Computed values

Crystal, System, Theory, Remark, Bader charge of O (ground state) [e], "Bader charge of O (with the core hole, counting its charge) [e]"
"hydroxylated monoclinic (-111) HfO2 with surface densities of 2.3 × 10¹⁴ cm⁻² terminal OH, 2.3 × 10¹⁴ cm⁻² bridging OH and 2.3 × 10¹⁴ cm⁻² H2O", "surface O atom (bonded to 2 Hf, and to Hf of the adsorbate; 1.0 Å below the adsorbate-free surface's top heavy atom) beside reacted Hf(NMe2)4 (split into C6H19HfN3 (with H from the slab, on Hf and O) and C2H7N (with H from the slab, with no bond to the surface)), adsorption density 0.76 nm⁻²", r2SCAN on r2SCAN+rVV10 geometries, other products may be lower, -1.28, -0.78